First-principles data

Crystal & Space group & Functional & Mean density of states in a window of roughly ±0.4 eV centred on EF [states/eV per atom] \\
\hline
Ti₃MoAl₈ & Imm2, no. 44 & vdW-DF-cx & 0.566 \\
NbMo₃Se₈ & Pmm2, no. 25 & rVV10 & 0.364 \\